DFT results

When the F-for-O substitution in amorphous Ga-Zn oxide with 5 Ga to every 1 Zn (at an O site originally bonded to Ga at 1.81 Å, Ga at 1.92 Å, Zn at 2.02 Å) is calculated with DFT-r2SCAN (remark: a learned potential made the glass; not checked against measurements; one site in one model), the Fermi level, counted upwards from the conduction band minimum, at which the ion takes two electrons and parts into a neutral O vacancy and a distant ion (charge +1) is 0.36 eV.
We ran HISS on substitutional Cl at the O site in amorphous InGaZnO4 (at an O site originally bonded to Ga at 1.83 Å, Ga at 1.85 Å, Zn at 1.96 Å) (remark: a learned potential made the glass; not checked against measurements; one site in one model) and found that its Fermi level, counted upwards from the conduction band minimum, at which the ion takes two electrons and parts into a neutral O vacancy and a distant ion (charge +1) is 0.25 eV.
We ran DD-PBE0 on F on O's site in amorphous In-Ga-Zn oxide (In:Ga:Zn = 1:1:2) (at an O site originally bonded to Ga at 1.84 Å, Ga at 1.88 Å, Zn at 1.97 Å) (remark: a learned potential made the glass; not checked against measurements; one site in one model; includes a lasting rearrangement of the glass) and found that its Fermi level, counted upwards from the conduction band minimum, at which the ion takes two electrons and parts into a neutral O vacancy and a distant ion (charge +1) is 0.19 eV.
When a substitutional fluorine impurity (F_O) in amorphous In-Ga-Zn-O of composition In:Ga:Zn = 2:1:2 (at an O site originally bonded to Ga at 1.82 Å, Ga at 1.85 Å, Zn at 1.98 Å) is calculated with HSE06 (relaxed in HSE06) (remark: a learned potential made the glass; not checked against measurements; one site in one model), the Fermi level, counted upwards from the conduction band minimum, at which the ion takes two electrons and parts into a neutral O vacancy and a distant ion (charge +1) is 0.78 eV.